First-principles data

| Formula | Symmetry | Case | Theory | Mean electron mass [electron masses] |
|---|---|---|---|---|
| K₃SeO₄F | I4/mcm | +1.5% [100]/[001] shear strain | DFT-PBEsol | 0.66 |